Simulation summary

- (110) bcc tantalum metal surface: r2SCAN work function φ 4.84 eV [experiment: work function 4.8 eV (single crystal, (110) face, linear temperature fit extrapolated to 0 K, thermionic emission)]
- (111) Sc3GaO surface in #221: r²SCAN+rVV10 work function φ 4.09 eV
- (01-13) Sc3C surface in #164: r²SCAN+rVV10 work function φ 3.14 eV
- (100) pyrite-type nickel diphosphide surface, spin-restricted: r2SCAN work function φ 4.97 eV
- (110) Heusler Co2FeGe surface: r²SCAN+rVV10 work function φ 4.83 eV
- Nb6PtCu in Pm-3, (312) surface: r2SCAN work function φ 3.90 eV
- (103) alpha″-Fe8N surface: r2SCAN work function φ 4.15 eV
- (112) ErPdGa2 surface in #63: r2SCAN work function φ 4.06 eV
- (11-22) Bi3OTe3 surface in #176: r²SCAN+rVV10 work function φ 4.00 eV
- (201) CuAsTe surface in #62: r2SCAN work function φ 4.71 eV
- (11-20) Sr4FeO6 surface in #167: r2SCAN work function φ 2.45 eV
- (112) Sc2NiGa8 surface in #123, spin-restricted: r2SCAN work function φ 4.30 eV